DFT results

Hg1 Se1 Te3 Zn3 (space group Amm2) was studied in Stillinger-Weber (force field) (remark: without LO-TO splitting), where its highest optical phonon frequency at Γ equals 298 1/cm.